Calculated properties

crystal & symmetry & case & theory & remark & energy difference ΔE vs. the rock salt (B1) structure [meV/atom] \\
\hline
tetragonal BiTe & P4/mmm, no. 123 & - & DFT (LDA) & doubtful: it includes the strain energy of another functional's geometry & -0.63 \\
ZnSe & - & sphalerite-type input structure & DFT-PBEsol & - & -258.3 \\
rock-salt HgSe & Fm-3m & started as I4/mmm & HSE12 & doubtful: it includes the strain energy of another functional's geometry & -0.020 \\
zinc-blende HgO & - & - & DFT-r2SCAN & - & 19.91 \\